Crystal; Symmetry; lab value; Method; Result
La8RhIr4; R-3m; -; r2SCAN; "magnetisation 0.015 T; spin polarisation at Fermi level 13 %"
Fr2VI6; R-3m, no. 166; -; r²SCAN+U+rVV10; "magnetisation 0.042 T; spin polarisation at Fermi level 55 %"
CoFeCrO4; Imma, no. 74; CoFeCrO4 (spinel, Fd-3m): saturation moment per atom = 0.143 μB; r²SCAN+U; magnetisation 0.16 T
Mg3CrAu12; P4/mmm, no. 123; -; r2SCAN; "magnetisation 0.19 T; spin polarisation at Fermi level 6 %"
Heusler Co2FeIn; Fm-3m, no. 225; -; r2SCAN; "magnetisation 1.22 T; spin polarisation at Fermi level -44 %"
Co6Ni3Ir; P21/m; -; r2SCAN; "magnetisation 1.48 T; spin polarisation at Fermi level -53 %"
LuNpO4; R-3m, no. 166; -; r2SCAN; magnetisation 0.31 T
Ba6ZnGa2; Immm, no. 71; -; r2SCAN; "magnetisation 0.006 T; spin polarisation at Fermi level -6 %"
Ti3FeRu4; P4/mmm, no. 123; -; r2SCAN; "magnetisation 0.45 T; spin polarisation at Fermi level 28 %"
Cu3WTe4; P-43m; -; r²SCAN+rVV10; "magnetisation 0.054 T; spin polarisation at Fermi level 67 %"
NaNp2F8; C2/m; -; r²SCAN+U; "magnetisation 0.58 T; spin polarisation at Fermi level 100 %"
Rb2AcF6; Immm, no. 71; -; r2SCAN; "magnetisation 0.063 T; spin polarisation at Fermi level -100 %"
YHf2Co3; P4/mmm, no. 123; -; r2SCAN; "magnetisation 0.26 T; spin polarisation at Fermi level 45 %"
K2GaNpCl6; R3, no. 146; -; r²SCAN+U; magnetisation 0.14 T
InPuCl5; C2/c, no. 15; -; r²SCAN+rVV10; magnetisation 0.23 T
Ba3MgGa2; P2_1/c, no. 14; -; r2SCAN; "magnetisation 0.003 T; spin polarisation at Fermi level -40 %"